Simulation summary

formula; space group; system; observed; functional; remark; result
Sc4ZrCu; P4/mmm; -; -; r²SCAN+SOC; -; formation enthalpy -0.1 eV per atom
R-phase bismuth ferrite; -; biaxial ε∥ = -1%, (0001) plane; unstrained BiFeO3 (R3c): highest zone-centre phonon 598.84 cm⁻¹ (E mode, highest Raman-active mode); r²SCAN; without LO-TO splitting; ω_max(Γ) 642 1/cm
Ca2CdO6Te; R3, #146; -; -; SevenNet-l3i5+D3(BJ) (machine-learned potential); -; "Voigt–Reuss–Hill shear modulus 40.81 GPa; polycrystalline Young's modulus (Hill) 109.0 GPa; elastic tensor component C11 201.8 GPa; elastic tensor component C12 112.3 GPa; elastic tensor component C13 72.96 GPa; elastic tensor component C33 123.7 GPa"
BeBrCl2Cs; Cc, #9; -2.4% uniaxial strain parallel to [100]; -; r²SCAN; without LO-TO splitting; ω_max(Γ) 610 1/cm